Simulation summary

We ran LAK on r²SCAN geometries on an O atom (bonded to 1 In, 1 Ga and 2 Zn; 3.28 Å from the defect) at an O vacancy (charge +2; the missing O was bonded to 1 Ga and 2 Zn; nearest metals Zn at 2.6 Å, Zn at 2.8 Å, Zn at 2.9 Å, Ga at 2.9 Å and Ga at 3.5 Å) in non-crystalline InGaZnO4 (remark: such values missed their lab check; a learned potential made the glass) and found that its ¹⁷O quadrupolar coupling constant C_Q is 0.88 MHz.